DFT results

When CH2CCHC(CH2)O_ad → CH2C(O)CHCCH_ad + H_ad on the (010) facet of ScSi terminated by both Sc and Si (axis lengths c < a < b) is calculated with rev-vdW-DF2 (remark: not checked against measurements), the reaction energy for separately adsorbed reactants and products is -0.01 eV.
We ran PBE0-D3(BJ)//ωB97X-D3(BJ) on the gas-phase dissociative electron attachment e⁻ + GeMe(OMe)2 → Ge(OMe)2 + CH3⁻ (remark: not checked against measurements) and found that its thermodynamic energy threshold E_thr at 0 K is 1.12 eV.